Calculations on trigonal Ba<sub>3</sub>Lu<sub>2</sub>TcO<sub>9</sub> in P-3m1, #164 with DFT (r2SCAN) yield a magnetization M of 0.1 Bohr magnetons per atom.
With r²SCAN+rVV10, we obtain for triclinic C<sub>12</sub>H<sub>14</sub>CoN<sub>4</sub>O<sub>6</sub> in P-1, #2 a magnetization M of 0.1 Bohr magnetons per atom.
With DFT (r2SCAN), we obtain for monoclinic Gd<sub>4</sub>N<sub>2</sub>Se<sub>3</sub> in C2/m, #12 a magnetization M of 0.0 Bohr magnetons per atom.
Calculations on orthorhombic Cs<sub>2</sub>MnAuS<sub>4</sub> in Amm2, #38 with r²SCAN+rVV10 yield a magnetization M of 0.0 Bohr magnetons per atom.
Calculations on orthorhombic Na<sub>5</sub>MnI<sub>8</sub> in Cmmm, #65 with r²SCAN+U+rVV10 yield a magnetization M of 0.3 Bohr magnetons per atom.
With DFT (r2SCAN), we obtain for trigonal Ag<sub>2</sub>HfF<sub>8</sub> in P-3m1, #164 a magnetization M of 0.0 Bohr magnetons per atom.
With r²SCAN+U, we obtain for KCr2O4 in P2/m a magnetization M of 0.7 Bohr magnetons per atom.
Calculations on monoclinic WMnP in P2<sub>1</sub>/m, #11 with DFT (r2SCAN) yield a magnetization M of 0.0 Bohr magnetons per atom.
With r²SCAN+rVV10, we obtain for monoclinic Hg<sub>3</sub>PaS<sub>2</sub>Cl<sub>6</sub> in C2/m, #12 a magnetization M of 0.1 Bohr magnetons per atom.
Calculations on hexagonal Sc<sub>4</sub>AuGeC<sub>2</sub> in P-6m2, #187 with DFT (r2SCAN) yield a magnetization M of 0.1 Bohr magnetons per atom.
Calculations on hexagonal K<sub>2</sub>BO<sub>3</sub> in P6<sub>3</sub>/mmc, #194 with DFT (r2SCAN) yield a magnetization M of 0.0 Bohr magnetons per atom.
Calculations on tetragonal Fr<sub>2</sub>CrF<sub>5</sub> in P4/mmm, #123 with r²SCAN+U yield a magnetization M of 0.0 Bohr magnetons per atom.
Calculations on orthorhombic Ti<sub>5</sub>FeCo<sub>6</sub> in Immm, #71 with DFT (r2SCAN) yield a magnetization M of 0.8 Bohr magnetons per atom.
Calculations on rhombohedral U<sub>2</sub>SeS in R-3m, #166 with DFT (r2SCAN) yield a magnetization M of 0.0 Bohr magnetons per atom.
Calculations on rhombohedral ZrTi<sub>4</sub>Te<sub>8</sub> in R-3m, #166 with r²SCAN+rVV10 yield a magnetization M of 0.2 Bohr magnetons per atom.
Calculations on La3SnO3 in C2/m with DFT (r2SCAN) yield a magnetization M of 0.1 Bohr magnetons per atom.
Calculations on rhombohedral Cs<sub>2</sub>LaCu<sub>3</sub>F<sub>12</sub> in R-3m, #166 with DFT (r2SCAN) yield a magnetization M of 0.2 Bohr magnetons per atom.
Calculations on Ca2YWO6 in P21/c with r²SCAN+U yield a magnetization M of 0.1 Bohr magnetons per atom.
With DFT (r2SCAN), we obtain for cubic Ba<sub>2</sub>InSnO<sub>6</sub> in Fm-3m, #225 a magnetization M of 0.1 Bohr magnetons per atom.
Calculations on tetragonal VRh<sub>2</sub>Au<sub>2</sub> in I4/mmm, #139 with DFT (r2SCAN) yield a magnetization M of 0.2 Bohr magnetons per atom.
Calculations on monoclinic TlFe<sub>2</sub>Br<sub>8</sub> in C2/m, #12 with r²SCAN+U+rVV10 yield a magnetization M of 0.0 Bohr magnetons per atom.
With DFT (r2SCAN), we obtain for MgMn4Pd15 in P4/mmm a magnetization M of 0.0 Bohr magnetons per atom.
Calculations on triclinic MgCo<sub>5</sub>MnO<sub>12</sub> in P1, #1 with r²SCAN+U+rVV10 yield a magnetization M of 0.1 Bohr magnetons per atom.
With DFT (r2SCAN), we obtain for Zr3Ga2 in P4/mbm a magnetization M of 0.0 Bohr magnetons per atom.